DFT results

We ran PBEsol on a neutral vacant Hf site (site 1 of 2) in ordered Hf₀.₇₅Zr₀.₂₅O₂ in P4̄2m (supercell size: 24 atoms, reference: pure elements) and found that its defect formation energy is 16.75 eV.

We ran PBEsol on the (010) surface of Ge5C3 in Cm (5.0 Å film) and found that its surface energy is 0.50 J/m².

We ran PBEsol on a D022-TiGa₃(100) slab in I4/mmm (film 5.6 angstroms in thickness) and found that its surface energy is 1.68 J/m².

We ran PBEsol on ordered AlP₀.₄As₀.₆ in I4̄m2 (remark: without LO-TO splitting) and found that its highest optical phonon frequency at Γ is 444 cm^-1.

Experiment gives InP (F-43m) a band gap of 1.3 eV (sphalerite). When zinc-blende InP in F-43m is calculated with LDA (VWN), the calculated energy band gap is 0.21 eV.

We ran LDA on SnHfO₃ in R3̄ and found that its calculated energy band gap is 2.16 eV.

When ordered Mg₀.₂₅Cd₀.₇₅F₂ in Pm3̄m is calculated with PBEsol, the Γ-point frequency of the computational cell's topmost phonon branch is 424.8 cm^-1.

When Mo₃MnAl₂ in P4mm is calculated with PET-OMat-S (machine-learned potential), the cell volume per atom is 14.6 Å³/atom.

We ran PBE+D3(BJ) on ZrSnS2Se2 in Pm and found that its lattice parameter along the a axis is 5.927 angstrom, its b lattice parameter is 3.692 angstrom, its c lattice constant is 6.557 angstrom, its mass per unit volume is 5.001 g/cm^3, its ⟨dNN⟩ is 2.581 angstrom and its angle between the a and c axes of the conventional cell is 91.46 °.

We ran HSE03 on Bi3SbTe6 in Cm and found that its calculated energy band gap is 0.35 eV.

We ran PBEsol on a brookite TiO₂(010) slab (film 4.6 angstroms in thickness) and found that its ⟨dNN⟩ is 1.827 angstrom, its film thickness measured between the outermost atomic centers is 3.926 angstrom and its shortest nearest-neighbor distance is 1.812 angstrom.

We ran PBEsol+D3(BJ) on an isolated sheet of ordered In₀.₅Ga₀.₅Se in P3̄m1 (2 ML) and found that its conduction band minimum below the vacuum level is 4.49 eV.